First-principles data

crystal & symmetry & system & functional & result & experiment \\
\hline
alpha-LiAlO2 & R-3m & -0.5% uniaxial strain along [0001] & GGA-PBE & lowest ω$_{opt}$(Γ) (< 0 if imaginary) 241.7 cm-1; ⟨ε$_{∞}$⟩ 3.098 & - \\
fluorite-type Al$_{2}$Cu & - & external pressure of 20 GPa & GGA-PBE & lowest ω$_{opt}$(Γ) (< 0 if imaginary) 329.1 cm-1 & - \\
CaF2 & Fm-3m & +4.5% shear strain between [001] and [110] & revPBE & lowest ω$_{opt}$(Γ) (< 0 if imaginary) 183.3 cm-1; ⟨ε$_{∞}$⟩ 2.221; long-wavelength refractive index n$_{∞}$ averaged over polarisation directions 1.490 & unstrained CaF2 (Fm-3m): electronic permittivity = 2.06; unstrained CaF2 (fluorite, Fm-3m): refractive index = 1.42 (polycrystal, at 2000 nm) \\
SiGe & Pmm2 & biaxial ε$_{∥}$ = +2.4%, (001) plane & GFN1-xTB (tight binding) & lowest ω$_{opt}$(Γ) (< 0 if imaginary) 78.99 cm-1 & - \\
Cs$_{2}$Pb$_{2}$Cl$_{3}$Br$_{3}$ & P$\bar{4}$m2 & - & PET-OMAD-S (machine-learned potential) & lowest ω$_{opt}$(Γ) (< 0 if imaginary) -29.01 cm-1 & - \\
TiAsCl & P3m1 & - & PBE+D3(BJ) & lowest ω$_{opt}$(Γ) (< 0 if imaginary) 140.8 cm-1 & - \\
anti-NiAs-type niobium mononitride & - & - & PET-OMat-S (machine-learned potential) & lowest ω$_{opt}$(Γ) (< 0 if imaginary) 160.0 cm-1 & - \\
AlGa$_{3}$P$_{3}$N & R3m & - & PET-OMAD-S (machine-learned potential) & lowest ω$_{opt}$(Γ) (< 0 if imaginary) 109.1 cm-1 & - \\
BaK$_{3}$ & Fm$\bar{3}$m & - & r2SCAN meta-GGA & lowest ω$_{opt}$(Γ) (< 0 if imaginary) 57.42 cm-1 & - \\
LuScF6 & P-3m1 & - & SevenNet-l3i5+D3(BJ) (machine-learned potential) & lowest ω$_{opt}$(Γ) (< 0 if imaginary) 55.71 cm-1 & - \\
ThAl & Cmcm & uniaxial strain ε = +1.2% along [100] & r2SCAN meta-GGA & lowest ω$_{opt}$(Γ) (< 0 if imaginary) 82.54 cm-1 & - \\
MgPd$_{6}$Au & P4/mmm & - & PET-OMAD-S (machine-learned potential) & lowest ω$_{opt}$(Γ) (< 0 if imaginary) 96.07 cm-1 & - \\
ScHfCu$_{2}$ & P4/mmm & uniaxially strained by +1% along [100], zero transverse strain & MACE-MPA-0 (machine-learned potential) & lowest ω$_{opt}$(Γ) (< 0 if imaginary) 94.30 cm-1 & - \\
TiTaRu$_{2}$ & P4/mmm & cell parameters taken from TiWRu$_{2}$ & PET-OMat-S (machine-learned potential) & lowest ω$_{opt}$(Γ) (< 0 if imaginary) 121.2 cm-1 & - \\
Al$_{2}$CS & R3m & - & MACE-MPA-0 (machine-learned potential) & lowest ω$_{opt}$(Γ) (< 0 if imaginary) 146.5 cm-1 & - \\
Li$_{2}$TaSbO$_{6}$ & P4/m & - & MACE-MPA-0 (machine-learned potential) & lowest ω$_{opt}$(Γ) (< 0 if imaginary) -203.0 cm-1 & - \\